At the PBEsol level, cleavage along a (0001) plane doped with Ge at Co sites in Co (P6<sub>3</sub>/mmc) (4.78 Ge atoms/nm² (1 per 4 primitive surface cells), charge-neutral supercell, cleaved between atomic layers 1.98 Å apart) shows a maximum local magnetic moment at a rigid opening of 0.25 Å of 1.71 μB, a maximum local magnetic moment at a rigid opening of 0.45 Å of 1.74 μB, a maximum local magnetic moment at a rigid opening of 0.51 Å of 1.74 μB, a maximum local magnetic moment at a rigid opening of 0.65 Å of 1.75 μB, a maximum local magnetic moment at a rigid opening of 0.9 Å of 1.76 μB and a maximum local magnetic moment at a rigid opening of 1.4 Å of 1.77 μB. According to RPBE on rescaled r2SCAN geometries, an unsupported Ø 0.82 nm nanowire with [100] axial orientation, made of AlRu (Pm-3m) (modeled as a periodic Al<sub>6</sub>Ru<sub>6</sub> cell of 12 atoms) (remark: functionals differ widely on its moments) has a max. site magnetic moment of 0.42 μB, an algebraically smallest magnetic moment on any atom (largest moment defined as positive) of -0.13 μB and a signed sum of atomic magnetic moments in the 12-atom cell of 0.96 μB. At the PBEsol on rescaled r2SCAN geometries level, a free-standing 1.08 nm diameter [100] nanowire of CoSi (P213) (38 atoms per repeat, as Co19Si19) (remark: functionals differ widely on its moments) shows a max. site magnetic moment of 0.35 μB, an algebraically smallest magnetic moment on any atom (largest moment defined as positive) of -0.02 μB and a signed sum of atomic magnetic moments in the 38-atom cell of 1.82 μB.